hexagonal Ba3Sr2Al5Sn [P-6m2, hexagonal], neutral Ba antisite on the Sr site, 33-atom supercell, referenced to the pure elements by DFT-r2SCAN → energy of formation -0.06 eV
orthorhombic Ta4NbMo3 [Pmmm, orthorhombic], neutral Mo antisite on the Ta site (next to 4 Mo and 4 Nb), 32-atom supercell, referenced to the pure elements by DFT-PBEsol → energy of formation -0.18 eV
Sc4BiSe3 [Pmmm], neutral H interstitial, 32-atom cell, from the pure elements by DFT-PBEsol → energy of formation 0.12 eV
orthorhombic MgZnHfO4 [Imma, orthorhombic], neutral Zn antisite on the Hf site, 28-atom supercell, referenced to the pure elements by MACE-MPA-0 (machine-learned potential) → energy of formation 8.67 eV
BiSF [P63mc], neutral S interstitial, 24-atom cell, from the pure elements by DFT-r2SCAN (remark: doubtful: the cells may differ in a second way, such as a distortion that only some of them made, so their differences needn't come from the stated change) → energy of formation 0.80 eV
In6AsSb5 [C2], neutral Sb vacancy (site 3 of 5), 36-atom cell, from the pure elements by DFT (LDA) (remark: doubtful: it includes the strain energy of another functional's geometry) → energy of formation 2.52 eV
Al6P2As3Sb [P3m1], neutral P-on-Sb antisite, 48-atom cell, from the pure elements by DFT-r2SCAN → energy of formation -1.28 eV
Yb2SnGe2 [P4/mbm], neutral Ge-on-Sn antisite, 30-atom cell, from the pure elements by PET-OMat-S (machine-learned potential) → energy of formation 0.12 eV
tetragonal PtAgCu3 [I4mm, tetragonal], neutral Pt vacancy, 45-atom supercell, referenced to the pure elements by DFT-PBEsol → energy of formation 1.58 eV
orthorhombic InAl3P2As2 [Amm2, orthorhombic], neutral Al vacancy (site 1 of 2), 32-atom supercell, referenced to the pure elements by DFT (LDA) (remark: doubtful: it includes the strain energy of another functional's geometry) → energy of formation 3.63 eV
rhombohedral Si4C3Sn [R3m, rhombohedral], neutral Si vacancy (next to 1 C), 32-atom supercell, referenced to the pure elements by PET-MAD-S 1.6 (machine-learned potential) → energy of formation 0.95 eV
NbPd9Al2 [P4/mmm], neutral Al vacancy, 48-atom cell, from the pure elements by DFT-r2SCAN → energy of formation 3.66 eV